Relaxed structures from a DFT study of an extra F atom in amorphous Ti37Al27C36

They can include metastable forms, forms that only their symmetry keeps from distorting, and reference structures, such as a clean host or a free molecule. Many lattices were held, and may come from another functional. Learned potentials proposed many of the starting structures, and made any amorphous part.

A cell of the glass with one added F atom (30 Al, 40 C, 1 F and 40 Ti atoms), relaxed in r2SCAN:
111
Lattice="11.2865 0.076 -0.1078 0.0751 11.1126 0.0638 -0.1044 0.0649 10.8659" pbc="T T T"
C 1.497 0.39 0.133
Ti 2.099 9.245 0.105
C 1.095 4.698 0.287
C 6.356 9.402 0.284
Ti 1.37 2.601 0.42
Ti 6.931 4.856 0.459
Al 3.082 6.672 0.511
Ti 6.329 0.288 0.625
Ti 9.191 1.387 0.677
C 9.984 10.611 0.742
Ti 10.349 4.468 0.789
Al 3.333 0.555 1.056
C 1.241 7.483 1.112
Ti 10.653 8.562 1.057
C 6.798 6.54 1.641
Al 7.491 8.465 1.59
Ti 4.529 9.002 1.77
Al 6.134 2.563 1.873
C 10.36 2.743 1.991
Ti 4.915 5.359 1.988
C 2.702 10.051 2.111
Ti 0.564 10.954 2.067
C 7.785 1.226 2.223
Al 8.771 6.126 2.193
Ti 1.352 5.613 2.311
Al 3.362 3.003 2.443
Al 8.413 3.321 2.475
C 3.267 6.387 2.525
Ti 9.023 10.339 2.636
Ti 1.769 8.33 3.01
C 10.979 9.245 2.979
Al 0.787 2.785 3.114
C 4.088 7.401 3.173
Ti 9.914 1.468 3.741
Ti 6.428 7.104 3.708
Al 6.442 9.895 3.771
C 0.752 0.806 3.863
F 3.458 1.846 3.945
Ti 10.097 4.573 4.027
Al 10.606 7.557 3.954
Ti 2.733 10.973 3.964
Al 5.574 3.534 4.12
C 1.114 6.495 4.193
C 8.847 6.51 4.177
Ti 7.231 1.347 4.325
C 8.676 3.09 4.526
Ti 3.603 5.853 4.588
C 8.761 10.69 4.585
C 5.771 5.404 4.786
Ti 4.082 8.615 4.927
Ti 11.246 10.125 4.859
C 5.605 0.181 4.965
C 2.03 9.339 5.016
Al 1.19 4.659 5.165
Ti 7.715 4.984 5.316
C 6.241 8.475 5.273
Ti 8.339 8.598 5.453
C 4.463 10.71 5.485
Al 1.078 1.627 5.641
Ti 1.467 7.592 5.939
Ti 4.593 1.617 6.018
C 10.534 8.281 5.958
C 10.674 4.797 6.062
Al 9.726 6.486 6.151
C 3.584 7.116 6.295
Al 8.709 0.131 6.366
Ti 9.899 2.856 6.441
Al 5.234 4.267 6.463
Ti 5.702 6.895 6.541
Ti 2.768 10.549 6.767
Al 7.204 2.608 6.948
C 7.892 6.456 6.87
Ti 6.038 9.825 6.885
C 2.63 1.522 7.062
Al 2.837 5.434 7.167
Al 11.191 0.402 7.373
C 8.061 9.646 7.457
Ti 9.998 9.155 7.802
Al 0.107 5.096 7.978
Al 1.157 2.667 8.097
Al 3.727 2.983 8.06
Ti 8.13 4.953 8.305
C 1.523 6.568 8.325
Al 7.489 7.831 8.272
C 5.559 8.3 8.317
Al 1.231 8.732 8.331
Ti 3.556 7.779 8.398
Al 5.75 1.015 8.693
Al 9.012 1.175 8.671
C 2.833 9.79 8.759
Al 5.287 5.092 9.002
Ti 2.569 0.723 9.323
Al 10.208 3.306 9.357
C 9.975 5.368 9.401
C 7.042 6.021 9.571
C 2.518 2.795 9.675
Ti 2.503 4.786 9.712
Ti 4.755 9.869 9.668
C 0.001 8.906 9.811
Al 7.178 2.798 9.894
C 10.047 8.298 9.87
C 7.568 0.829 9.975
Al 11.123 11.02 10.062
Ti 0.381 6.631 10.19
Ti 8.315 9.889 10.221
C 4.486 0.715 10.296
Ti 8.783 6.822 10.403
Ti 5.812 7.528 10.479
Ti 4.396 2.857 10.715
C 4.367 5.173 10.836
C 3.869 8.303 10.754

A cell of the glass after its guest was taken out (30 Al, 40 C and 40 Ti atoms), relaxed in r2SCAN:
110
Lattice="11.2865 0.076 -0.1078 0.0751 11.1126 0.0638 -0.1044 0.0649 10.8659" pbc="T T T"
C 4.532 5.108 0.001
Ti 2.111 9.25 0.116
C 1.516 0.404 0.152
C 1.088 4.709 0.281
C 6.383 9.428 0.293
Ti 1.35 2.605 0.404
Ti 6.87 4.871 0.407
Al 3.148 6.668 0.542
Ti 6.358 0.323 0.626
Ti 9.231 1.397 0.665
C 9.993 10.612 0.735
Ti 10.348 4.477 0.76
Al 3.354 0.586 1.114
C 1.262 7.495 1.113
Ti 10.661 8.569 1.064
C 6.812 6.54 1.632
Al 7.501 8.466 1.602
Ti 4.544 9.042 1.786
Al 6.1 2.598 1.923
C 10.393 2.771 2.004
Ti 4.964 5.318 2.113
C 2.7 10.058 2.116
Ti 0.558 10.948 2.073
C 7.782 1.272 2.21
Al 8.756 6.1 2.185
Ti 1.339 5.65 2.274
Al 3.335 2.922 2.397
Al 8.42 3.322 2.435
C 3.267 6.362 2.532
Ti 9.023 10.36 2.633
Ti 1.795 8.338 3.019
C 10.974 9.243 2.988
Al 0.854 2.753 3.144
C 4.077 7.421 3.151
Ti 9.94 1.48 3.722
Ti 6.363 7.126 3.686
Al 6.5 9.907 3.807
C 0.745 0.797 3.882
Al 10.606 7.541 3.949
Ti 2.744 11.015 3.947
Ti 10.116 4.537 4
Al 5.149 3.344 4.18
C 1.125 6.494 4.189
C 8.848 6.461 4.163
Ti 7.222 1.381 4.319
C 8.68 3.073 4.517
Ti 3.534 5.898 4.584
C 8.673 10.69 4.566
C 5.649 5.319 4.668
C 5.566 0.19 4.941
Ti 4.071 8.634 4.935
Ti 11.26 10.123 4.861
C 2.023 9.357 5.013
Al 1.202 4.643 5.171
Ti 7.622 4.902 5.183
C 6.217 8.473 5.273
Ti 8.297 8.502 5.475
C 4.437 10.73 5.499
Al 1.181 1.645 5.643
Ti 1.453 7.602 5.947
C 10.513 8.244 5.95
C 10.714 4.781 6.05
Al 9.698 6.42 6.107
Ti 4.662 1.548 6.193
C 3.563 7.137 6.291
Al 8.698 0.097 6.354
Ti 9.962 2.855 6.432
Al 5.279 4.24 6.471
Ti 5.673 6.871 6.517
C 7.855 6.447 6.796
Ti 2.762 10.551 6.775
Ti 6.031 9.798 6.899
Al 7.268 2.595 6.958
C 2.666 1.522 7.126
Al 2.851 5.454 7.171
Al 11.203 0.382 7.335
C 8.061 9.612 7.455
Ti 9.999 9.125 7.79
Al 0.106 5.103 7.972
Al 1.148 2.643 8.121
Al 3.707 3.037 8.064
Ti 8.104 4.992 8.256
C 1.523 6.567 8.328
Al 7.475 7.803 8.255
C 5.552 8.304 8.328
Al 1.24 8.757 8.334
Ti 3.564 7.793 8.4
Al 5.792 1.036 8.726
Al 9.049 1.143 8.66
C 2.846 9.798 8.785
Al 5.251 5.173 8.983
Ti 2.611 0.744 9.346
Al 10.178 3.32 9.335
C 9.969 5.383 9.377
C 7.046 6.063 9.549
C 2.527 2.818 9.691
Ti 2.507 4.81 9.73
Ti 4.771 9.877 9.679
C 0.009 8.912 9.81
Al 7.252 2.817 9.898
C 10.052 8.311 9.876
C 7.593 0.837 9.967
Al 11.15 11.023 10.06
Ti 0.388 6.653 10.182
Ti 8.323 9.887 10.222
C 4.51 0.736 10.338
Ti 8.787 6.831 10.4
Ti 5.823 7.548 10.506
Ti 4.418 2.897 10.678
C 3.889 8.324 10.785

A cell of the glass after its guest was taken out (30 Al, 40 C and 40 Ti atoms), relaxed in r2SCAN:
110
Lattice="11.2865 0.076 -0.1078 0.0751 11.1126 0.0638 -0.1044 0.0649 10.8659" pbc="T T T"
C 1.597 0.376 0.039
C 4.686 4.99 0.005
Ti 2.197 9.221 0.101
Ti 1.386 2.558 0.171
C 1.149 4.684 0.235
Ti 6.797 4.971 0.38
C 6.531 9.548 0.385
Al 3.453 6.596 0.618
Ti 9.344 1.401 0.657
Ti 10.35 4.482 0.73
C 10.049 10.586 0.706
Ti 6.46 0.457 0.758
Ti 10.734 8.575 0.993
Al 3.371 0.596 1.107
C 1.417 7.477 1.13
Al 7.612 8.424 1.609
C 6.725 6.581 1.681
Ti 4.577 9.119 1.869
C 10.236 2.926 2.033
Ti 0.674 10.899 1.997
Al 3.169 3.12 2.059
C 2.721 10.089 2.12
C 8.054 1.142 2.246
Ti 1.432 5.704 2.177
Al 8.669 6.034 2.158
Al 8.019 3.223 2.298
Ti 5.279 4.918 2.531
C 3.592 6.187 2.516
Ti 9.086 10.327 2.608
Al 0.813 2.754 2.918
C 11.008 9.218 2.927
Ti 1.823 8.415 3.047
Al 5.075 1.724 3.057
C 4.006 7.487 3.121
Ti 9.962 1.52 3.617
C 0.688 0.77 3.697
Ti 6.332 7.268 3.665
Ti 10.103 4.417 3.845
Al 10.645 7.495 3.875
C 8.92 6.399 4.092
C 1.232 6.549 4.114
Ti 2.76 11.116 4.061
Ti 7.466 1.33 4.238
Al 5.92 10.245 4.161
C 8.638 3.061 4.463
Ti 3.51 5.943 4.55
Al 3.194 3.041 4.625
C 5.731 5.49 4.584
C 9.016 10.802 4.605
Ti 11.172 10.115 4.767
Ti 4.048 8.584 4.972
C 2.007 9.379 5.029
Al 1.143 4.763 5.066
Ti 7.656 4.939 5.111
C 6.256 8.489 5.312
Al 0.768 1.702 5.415
Ti 8.358 8.753 5.381
C 4.483 10.486 5.659
C 2.67 1.486 5.813
Al 5.228 4.04 5.86
Ti 1.444 7.613 5.946
C 10.521 8.237 5.865
Ti 4.82 1.278 6.033
C 10.724 4.789 5.995
Al 9.667 6.433 6.013
C 3.606 7.114 6.338
Al 8.635 0.148 6.413
Ti 9.883 2.918 6.387
Ti 5.741 6.779 6.454
C 7.861 6.324 6.775
Ti 2.678 10.507 6.777
Al 7.186 2.62 6.902
Ti 6.062 9.727 6.972
C 2.925 1.483 7.23
Al 2.955 5.389 7.151
Al 11.196 0.466 7.357
C 8.141 9.582 7.438
Ti 10.109 9.126 7.741
Al 0.174 5.146 7.894
Al 1.377 2.729 8.088
Al 4.069 2.991 8.07
Al 7.577 7.741 8.194
Ti 8.221 4.926 8.264
C 1.637 6.49 8.362
Ti 3.682 7.748 8.396
C 5.656 8.252 8.397
Al 1.353 8.661 8.359
Al 9.072 1.323 8.634
Al 5.971 0.983 8.77
C 2.951 9.748 8.796
Al 5.36 5.177 8.907
Ti 2.765 0.732 9.277
Al 10.379 3.356 9.288
C 10.072 5.4 9.322
C 7.155 6.052 9.549
C 2.737 2.827 9.664
Ti 2.637 4.823 9.723
C 10.135 8.312 9.813
C 0.102 8.896 9.796
Ti 4.861 9.895 9.766
C 7.698 0.897 9.998
Al 7.338 2.878 9.994
Al 11.198 11.003 10.026
Ti 0.511 6.63 10.204
Ti 8.347 9.911 10.207
C 4.629 0.754 10.376
Ti 8.909 6.827 10.355
Ti 5.961 7.624 10.491
Ti 4.527 2.881 10.723
C 4.02 8.335 10.86

A cell of the glass with one added F atom (30 Al, 40 C, 1 F and 40 Ti atoms), relaxed in r2SCAN:
111
Lattice="11.2547 -0.2421 0.0529 -0.2423 11.3193 0.2202 0.0517 0.2274 10.7646" pbc="T T T"
Ti 7.391 -0.024 0.118
Ti 10.616 7.868 0.232
C 7.953 5.741 0.539
C 9.234 1.533 0.558
Al 4.35 4.34 0.645
C 9.399 5.975 0.574
Ti 8.719 3.77 0.727
Ti -0.024 2.412 0.772
Ti 9.888 10.735 0.753
Al 3.264 1.682 0.871
Al 11.068 4.951 1.006
Ti 5.808 8.589 1.04
C 8.803 8.946 1.084
Ti 6.179 2.183 1.183
Al 1.426 10.898 1.424
Al 3.056 8.743 1.608
C 5.824 10.492 1.756
C 0.098 0.685 1.989
Al 1.934 3.949 1.986
Ti 6.394 5.348 2.044
Al 1.519 6.76 2.067
Ti 8.545 7.088 2.106
C 6.587 0.347 2.188
C 7.553 3.345 2.33
C 9.629 9.04 2.254
C 6.657 7.597 2.691
Ti 7.517 9.737 2.848
Ti 8.824 1.365 2.887
Ti 4.089 10.914 2.883
C 10.942 1.328 3.072
Ti 4.279 3.004 3.061
C 6.391 3.34 3.169
Al 3.739 5.639 3.169
Ti 1.801 1.425 3.386
Al 10.813 7.802 3.425
Al 4.862 8.005 3.479
Al 11.068 5.146 3.713
Ti 10.261 10.47 3.721
C 9.403 6.387 3.884
C 4.018 1.166 4.003
Ti 8.531 4.251 3.961
Al 1.618 9.91 4.134
Ti 6.404 1.219 4.182
C 8.261 10.837 4.468
C 3.238 0.114 4.602
Ti 7.113 6.873 4.643
C 3.941 4.281 4.724
C 8.626 2.299 4.842
Ti 10.794 2.335 4.875
Al 2 4.289 4.897
Ti 5.959 4.263 4.993
C 1.598 2.369 5.256
C 8.699 9.758 5.326
Al 1.654 7.251 5.393
C 5.316 8.105 5.356
Ti 6.529 9.783 5.575
Ti 3.605 2.25 5.731
C 7.76 5.089 5.71
Ti 3.77 9.567 5.703
Ti 4.267 6.371 5.76
Al 9.403 6.392 5.895
Al 10.639 9.008 5.853
C 6.121 0.25 6.143
Ti 1.502 0.42 6.096
Ti 8.765 0.577 6.147
Al 11.155 4.737 6.4
C 6.211 7.697 6.407
Al 6.224 2.168 6.68
C 10.645 1.34 6.774
Ti 8.635 3.523 6.767
F 5.171 4.944 7.017
Al 1.524 9.342 7.116
C 5.135 10.479 7.072
Ti 1.093 2.789 7.345
Ti 8.404 8.623 7.259
Ti 6.919 5.958 7.399
C 2.891 1.454 7.578
Al 2.057 5.35 7.569
C 0.108 0.911 7.716
C 7.894 1.806 7.72
Ti -0.013 7.41 7.832
Al 3.093 7.59 7.992
Al 3.407 10.92 8.025
C 8.544 10.441 8.267
Ti 5.616 8.556 8.361
C 7.928 4.624 8.52
Ti 6.561 11.299 8.455
Al 4.411 4.966 8.773
C 7.362 7.485 8.773
Ti 10.631 10.09 8.768
Al 4.235 2.213 8.883
Ti 9.683 1.739 9.065
C 9.045 4.021 9.069
Al 11.002 4.36 9.1
C 9.912 8.15 9.07
Ti 6.968 2.797 9.194
Ti 1.591 0.952 9.265
Ti 8.987 6.284 9.311
C 0.495 2.791 9.488
C 8.808 11.029 9.559
C 5.699 1.282 9.915
Ti 8.091 9.087 9.933
Al 1.967 9.409 9.885
Al 2.162 3.82 9.995
Al 1.534 6.585 10.019
C 6.133 9.861 9.978
Al 6.408 6.263 10.105
Al 4.015 7.261 10.552
C 0.403 10.454 10.577
Ti 4.406 10.954 10.694
C 8.078 2.184 10.752

A cell of the glass after its guest was taken out (30 Al, 40 C and 40 Ti atoms), relaxed in r2SCAN:
110
Lattice="11.3664 -0.0949 0.0507 -0.0929 10.8277 -0.1301 0.0489 -0.1298 11.0507" pbc="T T T"
Al 0.121 8.781 -0.062
Al 2.326 10.413 -0.052
Al 2.725 7.563 -0.044
Al 8.444 9.066 0.091
Al 6.538 0.858 0.245
C 10.266 1.789 0.173
Al 9.627 6.666 0.31
Al 9.378 3.888 0.359
Al 2.185 2.34 0.527
Ti 6.854 3.774 0.974
Al 4.798 8.899 1.085
C 5.472 2.271 1.245
Al 8.762 1.393 1.518
Ti 7.01 6.992 1.588
C 5.552 5.248 1.725
Ti 0.634 6.734 1.699
Ti 11.158 0.01 1.867
Ti 4.345 0.62 1.879
Ti 11.103 2.856 2.025
C 0.21 8.909 1.996
Ti 4.271 3.541 2.216
Ti 2.295 9.068 2.248
Ti 6.991 10.005 2.333
Ti 3.972 6.571 2.442
C 9.134 10.567 2.549
Al 1.972 4.572 2.589
C 5.911 8.273 2.643
Ti 9.625 8.496 2.641
C 0.034 4.909 2.792
Al 2.177 1.674 2.9
Al 6.399 2.184 3.15
Al 9.053 5.99 3.171
C 1.923 7.12 3.239
C 0.249 1.471 3.342
Al 8.632 3.402 3.328
C 5.789 0.382 3.466
C 2.943 10.731 3.462
Ti 6.215 5.101 3.688
C 10.377 4.355 3.777
C 8.55 9.985 3.798
Ti 4.66 9.513 3.997
Al 0.492 8.514 4.061
C 5.092 3.387 4.221
Ti 9.749 0.958 4.421
C 4.694 6.494 4.381
C 10.121 7.296 4.393
C 2.513 9.691 4.414
Ti 0.665 5.993 4.522
Ti 0.707 3.145 4.598
Ti 7.085 7.736 4.559
Ti 4.26 1.472 4.675
Ti 1.064 0.24 4.851
C 8.072 2.186 4.86
Ti 3.37 4.484 4.946
Ti 2.934 7.604 5.006
Ti 6.991 0.071 5.217
C 5.017 7.714 5.181
C 10.607 4.414 5.316
C 7.369 5.695 5.636
Ti 9.581 9.103 5.575
Ti 6.615 3.431 5.738
C 2.168 1.745 5.816
C 5.026 -0.071 6.055
C 2.039 5.983 6.082
Ti 9.599 6.073 6.056
C 10.736 0.109 6.215
C 7.978 1.61 6.235
C 2.024 3.119 6.242
C 7.459 8.993 6.226
Ti 5.303 5.987 6.351
Ti 9.341 3.218 6.522
C 3.272 5.645 6.672
Ti 5.415 8.898 6.823
C 7.847 4.921 6.88
Al 0.761 7.524 6.925
Ti 3.2 0.118 6.954
Ti 0.587 4.671 7.13
Ti 0.428 1.798 7.16
Al 5.6 1.512 7.296
Al 9.116 0.399 7.359
Ti 7.582 7.154 7.373
C 8.354 9.23 7.389
Al 0.34 10.01 7.453
Ti 3.239 3.457 7.931
C 10.78 6.317 7.887
C 10.558 3.181 8.186
C 5.655 6.906 8.159
C 4.002 1.422 8.524
Ti 3.606 6.191 8.644
Ti 9.831 8.136 8.633
Al 2.564 8.835 8.641
Ti 6.395 4.544 8.718
Ti 9.394 4.955 8.77
C 1.785 4.727 8.938
Al 7.469 10.027 9.042
Al 2.114 1.168 9.181
Al 9.317 2.008 9.362
Al 4.587 10.638 9.401
C 4.432 4.449 9.518
Ti 0.621 6.293 9.575
Al 5.289 8.157 9.648
Ti 0.414 3.418 9.816
C 8.034 3.522 9.909
C 6.809 2.877 9.973
Al 7.539 6.682 9.959
Al 11.011 0.052 10.073
Ti 4.85 2.524 10.226
C 10.763 4.967 10.698
Al 2.754 4.623 10.786
Al 5.169 5.739 10.949
